Simulation summary

Within DFT-PBEsol, tantalum(V) nitride [Imm2, No. 44] (biaxially strained by -1.5% in the (001) plane) is found to have a m_h* (harmonic average over directions) of 0.428 m_0, a strain energy per atom of 9.024 meV per atom and an average in-plane normal stress (+ tensile, − compressive) of -8.689 GPa.